Ag8Mn7ThF48 in P-1 was studied in r2SCAN+U, where its total magnetic moment per atom equals 0.20 μ_B/atom.
Within r2SCAN, the (010) surface of GdY16ScGa6O36 in Cm is found to have a surface formation energy of 2.09 J m-2.
A (0001)-oriented surface of rhombohedral C8Hf12Sb8Tl in R-3m (slab: large) was studied in RPBE, where its H adsorption energy (RPBE) equals 0.99 eV.
Within r2SCAN, a (001)-oriented surface of orthorhombic Fe-Co-Sn compound Fe2CoSn in Cmcm is found to have a surface formation energy of 1.40 J m-2.
rhombohedral titanium tantalum gold carbide Ti6Ta3Au4C6 in R-3m was studied in r2SCAN, where its average volume per atom equals 13.3 Å^3/atom.
Within an optimally tuned hybrid (PBE-based), TaO(AsO4) in C2/c is found to have an optimally tuned short-range exact-exchange fraction of 24.1 % and a position variance ⟨r²⟩ − ⟨r⟩² of the tuning Wannier function of 1.13 Å².
trigonal Dy4O5S in P-3m1 was studied in G₀W₀@r2SCAN (remark: 4f levels left out), where its computed direct–fundamental quasiparticle gap difference (G₀W₀, electron–hole interaction neglected) equals 0.12 eV.
Mo17FeSi36 in P4/mmm was studied in r2SCAN, where its bulk modulus equals 215 GPa.
Within r2SCAN, cubic Hf-Pt-Cd compound Hf6PtCd in F4_132 is found to have a computed band gap Eg of 0.00 eV.
rhombohedral gallium aluminum chromium oxide GaAlCr2O6 in R3 was studied in HSE06, where its computed band gap Eg equals 4.62 eV.
triclinic Cd10GdLiO8S4 in P1 was studied in r2SCAN, where its bulk modulus equals 60 GPa.
Within r2SCAN, rhombohedral V-Fe-Co compound VFe4Co3 in R-3m is found to have an average volume per atom of 11.7 Å^3/atom.
Within r2SCAN, PtIn in C2/m is found to have a total magnetic moment per atom of 0.00 μ_B/atom.
Within r2SCAN+U, triclinic Ba4Ni4O28P7Si in P1 is found to have a ρ of 4.27 g cm⁻³ and a signed distance to the hull of all other phases (positive above) of 47 meV per atom.
Within r2SCAN, tetragonal lithium magnesium tin phosphide Li2Mg3SnP4 in I-42m is found to have a formation energy from the elements of -0.68 eV per atom.
Within HSE06, tetragonal ordered Na3Sb0.5P0.5 in I4_1/amd is found to have an average volume per atom of 23.5 Å^3/atom.